First-principles data

Ti5SnIn2O2 (I4/mmm, no. 139)
functional: HSE06
remark: doubtful: the cell and its end members may not have kept one structure
energy of mixing from Ti3InO and Sn3InO in the Pm-3m structure: 30.45 meV/atom